Computed values

According to r²SCAN, tetragonal La$_{2}$Rh$_{3}$PdSi$_{4}$ (space group P$\bar{4}$m2, tetragonal) has a formation energy of -1.02 eV per atom.